Task: estimate the one-shot HSE06 on r2SCAN+rVV10 orbitals and geometries result for a Pca2_1 ZrO2 (011) slab in vacuum (4 cation layers) (polar axis along c, 3 H2O adsorbed on each surface and 1 H⁺ transferred from the positive to the negative surface per 38 Å² cell) (remark: not checked against measurements).
Answer: surface energy σ (mean of both faces, relative to the crystal and free H2O at 0 K) -0.08 J/m², excess energy over the bulk monoclinic (P21/c) polymorph and free H2O molecules at 0 K 16.6 meV per cation and ΔE_bulk of the parent phase relative to the m-phase (P21/c) 62.4 meV per cation

Q: What does r2SCAN on r2SCAN+rVV10 geometries give for an unsupported (101) slab of rutile TiO2 (space group P42/mnm) containing 6 cation layers (clean slab with optimized in-plane lattice vectors, areas as cleaved) (remark: not checked against measurements)?
A: The surface energy σ (mean of both faces) is 1.24 J/m² and the abs(E_vac(top face) − E_vac(bottom face)) is 0.00 eV.

Q: What does r2SCAN+rVV10 give for a free-standing (-111) slab of monoclinic (P21/c) Hf0.5Zr0.5O2 with 5 cation layers (ordered in alternate Hf and Zr planes, lattice relaxed in the film plane, areas from the initial cut, zero adsorbate coverage) (remark: not checked against measurements)?
A: The surface energy σ (mean of both faces) is 1.40 J/m², the ΔE_tot w.r.t. the bulk P21/c phase is 383.8 meV per cation and the abs(E_vac(top face) − E_vac(bottom face)) is 0.02 eV.

Q: What does LDA on rescaled PBEsol geometries give for the (5 -1 1) face of Al [Fm-3m] (non-reconstructed, misoriented from the (100) plane) (remark: not checked against measurements)?
A: The surface energy σ is 1.15 J/m².

Task: estimate the optB88-vdW//rev-vdW-DF2 result for the (110) surface of ZrSi2 [Cmcm] (outer planes as cut: Si/Zr/Zr/Si at depths of 0.0/0.5/1.3/1.8 Å, axes: 3.7 × 14.8 × 3.7 Å) (remark: not checked against measurements).
Answer: surface energy σ (at mid-range chemical potentials) 2.18 J/m²

Task: estimate the LDA on r2SCAN+rVV10 geometries result for a free-standing (-111) slab of monoclinic (P21/c) HfO2 with 5 cation layers (substitutional NH on O sites, 2 per side per 44 Å² cell) (remark: not checked against measurements).
Answer: surface energy σ (mean of both faces, relative to the crystal and free NH3 and H2O at 0 K) 2.04 J/m², formation energy relative to bulk monoclinic P21/c and gas-phase NH3 and H2O at 0 K 554.4 meV per cation and reaction energy relative to the bare film per O replaced by NH, with NH3 consumed and H2O released (negative if favorable) 0.874 eV

Q: What does r2SCAN+rVV10//rev-vdW-DF2 give for Si2 V1 (10-11) [P6222] (outer planes as cut: Si/Si2/Si/VSi at depths of 0.0/0.6/1.2/1.7 Å) (remark: not checked against measurements)?
A: The surface energy σ (at mid-range chemical potentials) is 2.51 J/m².

Q: What does LDA on r2SCAN+rVV10 geometries give for an unsupported (11-20) nanosheet of 10 cation layers taken from the wurtzite polymorph of AlN (P6_3mc) (1 NH3(ads) per side per cell, cell area 27 Å²) (remark: not checked against measurements)?
A: The surface energy σ (mean of both faces, relative to the crystal and free NH3 at 0 K) is 1.21 J/m², the energy with respect to bulk wurtzite (P63mc) and gas-phase NH3 at 0 K is 201.6 meV per cation and the binding energy per adsorbed NH3 relative to the pristine film (negative for favorable binding) is -2.285 eV.

Task: estimate the r2SCAN+rVV10 result for an unsupported monoclinic θ-Al2O3(100) film (C2/m, 6 cation layers) (indexed on a 11.8 × 2.9 × 5.6 Å cell, 2×1 cell, with 2 × (O replaced by NH) on each face per 33 Å² cell) (remark: not checked against measurements).
Answer: surface energy σ (mean of both faces, relative to the crystal and free NH3 and H2O at 0 K) 2.09 J/m², energy relative to the bulk α (corundum, R-3c) phase and free NH3 and H2O at 0 K 431.0 meV per cation, energy of the crystal that it was cut from relative to the bulk α (corundum, R-3c) phase 76.9 meV per cation and reaction energy relative to the bare film per O replaced by NH, with NH3 consumed and H2O released (negative if favorable) 1.109 eV

Task: estimate the r2SCAN on r2SCAN+rVV10 geometries result for a free-standing fluorite-type CeO2 (Fm-3m) nanosheet with (100) faces and 6 cation layers (2 H2O(ads) per side per cell, cell area 29 Å²) (remark: the same calculation in r2SCAN+rVV10 missed its lab check).
Answer: surface energy σ (mean of both faces, relative to the crystal and free H2O at 0 K) -0.04 J/m² and binding energy per adsorbed H2O relative to the pristine film (negative for favorable binding) -1.580 eV

Task: estimate the r2SCAN+rVV10 result for an unsupported (11-20) nanosheet of 7 cation layers taken from the wurtzite polymorph of GaN (P6_3mc) (uncovered surfaces) (remark: not checked against measurements).
Answer: surface energy σ (mean of both faces) 2.19 J/m², energy referenced to the bulk hexagonal wurtzite (P63mc) crystal 559.1 meV per cation and abs(E_vac(top face) − E_vac(bottom face)) 0.00 eV

Q: What does rev-vdW-DF2 give for Ni1 Si2 (100) [Fm-3m] (outer planes as cut: Ni/Si2/Ni/Si2 at depths of 0.0/1.4/2.7/4.1 Å) (remark: not checked against measurements; in this method the crystal is unstable against its neighbouring phases)?
A: The surface energy σ (at mid-range chemical potentials) is 1.87 J/m², the surface energy σ (Si-poor limit) is 1.88 J/m² and the surface energy σ (Si-rich limit) is 1.87 J/m².

Task: estimate the r2SCAN+rVV10//rev-vdW-DF2 result for the (311) surface of CoSi2 [Fm-3m] (outer planes as cut: Si/Co/Si/Si at depths of 0.0/0.4/0.8/1.6 Å) (remark: not checked against measurements).
Answer: surface energy σ 2.53 J/m²

Task: estimate the r2SCAN+rVV10 result for a free-standing (010) nanosheet of β-Ga2O3 (C2/m) containing 10 layers of cations (each surface loses 2 O per 69 Å² cell and gains 2 F per O lost, hkl referred to a 12.2 × 3.0 × 5.8 Å cell) (remark: not checked against measurements).
Answer: surface energy σ (mean of both faces, relative to the crystal and free HF and H2O at 0 K) 0.83 J/m², energy relative to the bulk β (C2/m) phase and free HF and H2O at 0 K 179.4 meV per cation, total-energy change per oxygen atom of the bare film replaced by 2 F, with uptake of HF and release of H2O (exothermic if negative) -2.049 eV and abs(E_vac(top face) − E_vac(bottom face)) 0.51 eV

Q: What does RPBE//rev-vdW-DF2 give for the (10-10) surface of TaSi2 [P6422] (outer planes as cut: Ta/Si2/Si/Ta2 at depths of 0.0/0.7/1.3/2.1 Å) (remark: not checked against measurements)?
A: The surface energy σ (at mid-range chemical potentials) is 2.38 J/m².

Q: What does one-shot HSE06 on r2SCAN+rVV10 orbitals and geometries give for a free-standing (110) film of 4 cation layers cut from rutile (P42/mnm) GeO2 (2×1 cell, with 5 H2O taken up on each face per 36 Å² cell) (remark: the same calculation in r2SCAN+rVV10 missed its lab check)?
A: The surface energy σ (mean of both faces, relative to the crystal and free H2O at 0 K) is -0.73 J/m² and the binding energy per adsorbed H2O relative to the pristine film (negative for favorable binding) is -0.785 eV.

Q: What does r2SCAN+rVV10 on rescaled PBEsol geometries give for Nb (110) [Im-3m] (without surface reconstruction) (remark: not checked against measurements)?
A: The surface energy σ is 2.45 J/m².
Measurements on Nb (Im-3m) find a mean surface energy of 2.1 J/m² (high temperature, near melting point).